Simulation summary

indium gallium aluminum oxide In$_2$GaAlO$_6$ in P-6m2; SevenNet-0 (machine-learned potential); bulk modulus B 173 GPa
NaSbTe$_2$ in P3m1; LAK; ΔE$_f$ -0.42 eV atom⁻¹
Hf3ZrS8 in C2/m; rev-vdW-DF2; cell volume per atom 21.6 Å³ per atom
monoclinic WP$_2$, (010) plane strained biaxially by -0.5%; DFT (PBEsol); DOS within ~0.2 eV of E$_F$ 0.267 states/eV per atom; strain energy per atom 1.206 meV per atom; avg. in-plane stress (+ = tension) -2.639 GPa
intermetallic Mn$_3$CuZn$_4$ in Cmmm, [010], [001] shear strain component = +2.4%; DFT (PBEsol); DOS within ~0.2 eV of E$_F$ 0.660 states/eV per atom; degree of spin polarisation around E$_F$ -46.83 %; maximum spin magnetic moment on a single atom 2.725 μB; strain energy per atom 1.511 meV per atom; shear stress σ$_s$ 1.627 GPa
chromium tantalum nitride CrTaN$_2$ in P4/mmm; SevenNet-0 (machine-learned potential); ΔE$_f$ -0.71 eV atom⁻¹
Ga$_3$AlAs$_3$Sb in P3m1; GFN1-xTB (tight binding); Hill shear modulus 21.88 GPa; isotropic Young's modulus in the Voigt–Reuss–Hill (VRH) scheme 58.43 GPa; elastic tensor component C$_{11}$ 87.55 GPa; elastic tensor component C$_{12}$ 52.59 GPa; elastic tensor component C$_{13}$ 32.43 GPa; elastic tensor component C$_{33}$ 122.7 GPa
niobium carbide NbC in P-6m2, in the unit cell of NbN; RPBE; DOS within ~0.2 eV of E$_F$ 0.713 states/eV per atom; mean Fermi velocity ⟨v$_F$⟩ 4.132 10⁵ m/s
iron zinc silicide Fe$_6$ZnSi in P2/m, uniaxially strained by +0.8% along [100]; DFT (PBE); net magnetic moment μ 1.67 μB/atom
PbCdSeTe in R3m, uniaxially strained by +1.6% along [0001]; PET-OMat-S (machine-learned potential); strain energy per atom 0.832 meV per atom; uniaxial stress (tension positive) 0.592 GPa
intermetallic ScVHg in I4mm; PET-OMat-S (machine-learned potential) (remark: not the ground state); Hill shear modulus 33.14 GPa; isotropic Young's modulus in the Voigt–Reuss–Hill (VRH) scheme 88.65 GPa; elastic tensor component C$_{11}$ 139.1 GPa; elastic tensor component C$_{12}$ 61.91 GPa; elastic tensor component C$_{13}$ 81.12 GPa; elastic tensor component C$_{33}$ 98.04 GPa
α-Si$_3$N$_4$; TPSS (remark: doubtful: it includes the strain energy of another functional's geometry); ΔE$_f$ -1.17 eV atom⁻¹ [measured: formation enthalpy -828.9 kJ/mol (α)]